First-principles data

formula  space group  case  method  result
MgPbO₂  P4mm  -  LDA  computed bandgap energy 1.60 eV
InGa₂Al₂As₅  Cm  -  r2SCAN  a-axis length 13.48 angstrom; lattice constant b 4.069 angstrom; unit-cell parameter c 9.976 angstrom; crystal density 4.758 g/cm^3; average nearest-neighbour interatomic distance 2.470 angstrom; conventional unit cell angle β 119.4 °
LiOH  R3m  -  HSE03  computed bandgap energy 6.45 eV
Li2AgHF2  P-3m1  -1.5% biaxial strain in the (0001) plane  PET-MAD-S 1.6 (machine-learned potential)  total energy per atom referenced to zero strain 1.894 meV per atom; average in-plane stress (tensile positive) -2.089 GPa